Simulation summary

formula  space group  case  theory  remark  result
TiTa2NbO8  Pmm2  -  optB88-vdW  doubtful: it relaxed to a cell whose proportions differ from the given one's by over 8%  cell volume per atom 17 Å3/atom
Ti₂As(0 0 1)  No. 62  16.3 Å thick film  PBEsol  -  surface energy per unit area 2.0 J m⁻²
KCuTe  P-6m2  (11-20) surface, 6.6 Å film  r2SCAN  -  surface energy per unit area 0.4 J m⁻²
Mg₂YPd  No. 63  -  r2SCAN  -  DOS near E_F (about ±0.2 eV) 0.531 states/eV per atom
zinc fluorotitanate  No. 225  -  HSE06  -  calculated largest E_g near the Fermi energy 6.534 eV; calculated E_LUMO − E_HOMO 6.534 eV
Ba₂OsInO₆  No. 225  Rb_{Ba} center, 1 of 6 replaced  HSEsol  not the ground state  calculated largest E_g near the Fermi energy 1.459 eV; calculated E_LUMO − E_HOMO 0.000 eV; net spin magnetization integrated over the cell 8 μB; maximum atom-resolved spin moment 1.561 μB
Sc₆AlN₇  No. 139  -  PBEsol  -  calculated E_LUMO − E_HOMO 0.000 eV
Mg₂InSbN₄  No. 31  Ge_{Sb} center, 1 of 4 replaced  MS1  -  net spin magnetization integrated over the cell 1 μB; maximum atom-resolved spin moment 0.372 μB
CsRbMg₄Hg₄As₆  No. 69  -  r2SCAN  -  CBM effective mass 0.06 m₀
Sc₂Sb₂S₃Te₃  No. 6  -  r2SCAN+D3(BJ)  doubtful: the gap is so narrow that the bands may be inverted  CBM effective mass 0.49 m₀
RbLiCd₃O₄  No. 8  Li_{Cd}× center (site 3 of 3), relative to the pure elements, supercell of 27 atoms  PBEsol+D3  doubtful: it includes the strain energy of another functional's geometry  defect formation enthalpy ΔH_f 0.0 eV
Ti₄Zr₂CoRh₅  No. 139  -  r2SCAN  doubtful: it includes the strain energy of another functional's geometry  mixing enthalpy with respect to P4/mmm Ti₂ZrCo₃ and P4/mmm Ti₂ZrRh₃ -22.04 meV per atom
Sc₄Ru₂PdGa(11-20)  No. 166  4.5 Å thick film  WC  -  DOS near E_F (about ±0.2 eV) 0.809 states/eV per atom
Sc₄Te₄Se  No. 12  -  r2SCAN  -  DOS near E_F (about ±0.4 eV) 0.460 states/eV per atom
Ti₃Ta₄VC₄  No. 156  Nb_{Ti} center (site 1 of 3), 1 of 12 replaced  r2SCAN+SOC  doubtful: it includes the strain energy of another functional's geometry  ΔE_sub 0.1 eV
HfPd₈Al₂  No. 71  -  r2SCAN+SOC  doubtful: it includes the strain energy of another functional's geometry  heat of formation -0.7 eV/atom
MgSn2HgTe4  P2/m  neutral Li interstitial, 32-atom cell  r2SCAN  -  DOS near E_F (about ±0.4 eV) 0.270 states/eV per atom
Mg₆RhAg  No. 12  Au_{Mg} center (13-fold site), 1 of 24 replaced  PET-OMat-S (machine-learned potential)  doubtful: it relaxed to a cell whose proportions differ from the given one's by over 8%  ΔE_sub -0.6 eV
Ti₂Pd₂InBi  No. 122  -  r2SCAN  -  calculated electronic band gap 0.5 eV
SbAsSe4  Cm  -  r2SCAN+D3(BJ)  -  volumetric mass density 5.406 g/cm3; mean nearest-neighbour distance 2.451 Å; lattice parameter a 15.96 Å; unit-cell parameter b 3.953 Å; c-axis length 12.05 Å; interaxial angle β in the conventional cell 124.1 degrees
Au₃In₅Sb(0 1 0)  No. 44  7.0 Å thick film  HSE06  doubtful: it includes the strain energy of another functional's geometry  surface energy per unit area 0.6 J m⁻²
In6Ga2TeSe7  Cm  -  HSE06+D3  -  calculated electronic band gap 1.2 eV
Hf₂Ni₂Sn(1 0 0)  No. 136  14.0 Å thick film  HISS  -  vacuum work function 3.8 eV
Hf6PtIn2  P-62m  neutral In vacancy, 27-atom cell  PBEsol  -  DOS near E_F (about ±0.4 eV) 0.974 states/eV per atom